Compound & Case & Functional & Shortest bond from adsorbate Sb to surface Cu [Å] \\
\hline
SbI$_{3}$ adsorbed on the clean Cu(111) surface & coverage 1.14 per nm², reacted: split into Sb (on Cu) and 3 × I (on Cu), 3 I-Sb bonds opened & rev-vdW-DF2 & 2.52 \\